DFT results

| Formula | Space group | System | Theory | Remark | N 1s core-level binding energy shift from the defect-free crystal [eV] |
|---|---|---|---|---|---|
| wurtzite GaN | P63mc | P on N's site next to interstitial Ga, charge +1, atom: N with 5 Ga at 1.99 to 2.18 Å, 2.2 Å from the defect | PBEsol ΔSCF on r²SCAN geometries | such values missed their lab check | 0.66 |